Simulation summary

crystal; symmetry; system; theory; remark; result; measured
Ag7In3; C2/m; -; DFT (LDA); doubtful: it includes the strain energy of another functional's geometry; heat of formation 0.0 eV per atom; -
LaPtPb2; P4/nmm; -; SevenNet-0 (machine-learned potential); doubtful: it relaxed to a cell whose proportions differ from the given one's by over 8%; frequency of the lowest Γ-point optical mode (negative values denote imaginary frequencies) 19.66 cm⁻¹; -
CoSc2O; R-3m; -2% uniaxial strain along [0001]; HSEsol; -; "electronic DOS in a window of about ±0.2 eV centered on the Fermi energy 0.429 states/eV per atom; avg. Fermi velocity v_F 4.806 10⁵ m/s; E_strain 3.750 meV/atom; uniaxial normal stress (compression negative) -4.386 GPa"; -
TiZrNiSi3; Amm2; -; DFT (LDA); -; electronic DOS in a window of about ±0.2 eV centered on the Fermi energy 0.577 states/eV per atom; -
ordered Hf0.5Zr0.5O2; I4_1/a; +1% biaxial strain in the (001) plane; DFT-PBEsol; -; static k value 83; Hf0.5Zr0.5O2 (alloy, mixed orthorhombic/tetragonal): static permittivity = 36 (298 K, 10 nm ALD film, oxygen-rich (10 s ozone dose), 1 kHz, zero bias, small-signal capacitance)
LaIrGa2; Cmcm; -; PET-OMat-S (machine-learned potential); -; incompressibility 88 GPa; -
Mn3Ga4; Immm; -; DFT-r2SCAN; -; magnetic moment 1.3 μ_B/atom; -
CaCd2S3; C2/m; -; PET-OMat-S (machine-learned potential); -; incompressibility 63 GPa; -